First-principles data

| Crystal | Symmetry | lab value | Functional | Remark | Calculated band gap [eV] |
|---|---|---|---|---|---|
| La$_{4}$Bi$_{2}$AsP | No. 10 | - | HSE | - | 0.00 |
| barium copper manganese selenide (BaCuMnSe$_{3}$) | No. 11 | - | HSE | - | 0.00 |
| CsLiPu2Se4 | Cmcm | - | r2SCAN+rVV10 | - | 0.72 |
| type-II clathrate Ge | Fd-3m | - | HSE | - | 1.42 |
| silver platinum rhodium oxide (Ag$_{3}$PtRh$_{3}$O$_{8}$) | No. 12 | - | HSE | - | 2.10 |
| Pu$_{2}$ICl$_{3}$ | No. 12 | - | HSE | - | 0.78 |
| Li$_{4}$PdGeO$_{6}$ | No. 5 | - | HSE | - | 3.71 |
| BaTbIO$_{6}$ | No. 149 | - | HSE | 4f levels left out | 4.07 |
| KInSbH | No. 160 | - | HSE | - | 1.53 |
| lead uranium fluoride (PbUF$_{6}$) | No. 67 | - | HSE | - | 3.36 |
| rubidium manganese uranium oxide (Rb$_{2}$MnU$_{3}$O$_{11}$) | No. 167 | - | HSE | - | 3.09 |
| cesium rubidium manganese oxide (CsRb$_{2}$MnO$_{4}$) | No. 121 | - | HSE | - | 3.80 |
| rutile vanadium dioxide | - | VO2 (phase not stated): band gap 0.67 eV (semiconducting state, below transition) | GW (G0W0@HSE06) | - | 1.57 |
| strontium cerium sulfide (Sr$_{2}$CeS$_{4}$) | No. 55 | - | r2SCAN+rVV10 | - | 1.36 |
| filled skutterudite EuFe$_{4}$Sb$_{12}$ | - | - | r²SCAN | - | 0.00 |
| Co$_{4}$AsP$_{3}$ | No. 6 | - | HSE | - | 0.00 |